* pristine (001) facet of C54-type TiSi2, surface Ti atom (bonded to 7 Si, and to N and Ti of the adsorbate; 0.2 Å above the adsorbate-free surface's top heavy atom) beside reacted Ti(NEtMe)4 (split into C9H24N3Ti (on Si and Ti) and C3H8N (on Ti)), surface concentration Γ = 0.64 nm⁻²: r²SCAN ΔSCF on r²SCAN+rVV10 geometries (remark: its lab check passed, but had no case like this; the thin slab distorts; the surface is metastable, as it has a lower form; other products may be lower) core-level Ti 2p3/2 binding-energy shift (relative to the substrate's own line) 0.86 eV, initial-state part of the Ti 2p3/2 shift (relative to the substrate's own line) 1.07 eV, final-state (screening) part of the Ti 2p3/2 shift (relative to the substrate's own line) -0.21 eV
* bare TiN(100), surface Ti atom (bonded to 5 N, and to Br of the adsorbate; 0.1 Å above the adsorbate-free surface's top heavy atom; one of 2 alike) beside reacted Br2 (split into 2 × Br (on Ti)), coverage 0.86 per nm²: RPBE ΔSCF on r²SCAN+rVV10 geometries (remark: its lab check passed, but had no case like this; other products may be lower) core-level Ti 2p3/2 binding-energy shift (relative to the substrate's own line) 0.40 eV
* hydroxylated anatase TiO2(001) surface (4.7 terminal OH/nm²), Ti atom (in I2Ti; bonded to 2 I, and to 2 O of the surface) of the adsorbed product of the step O-H* + O-TiI3* → (O)2TiI2* + HI (earlier: TiI4 binds at O-H and loses I as HI), surface concentration Γ = 0.78 nm⁻²: PBEsol ΔSCF on r²SCAN+rVV10 geometries (remark: its lab check passed, but had no case like this; the real surface's full reconstruction is left out; the product may have lower forms; less sure for a transition metal in a compound) core-level Ti 2p3/2 binding-energy shift (relative to the substrate's own line) -0.86 eV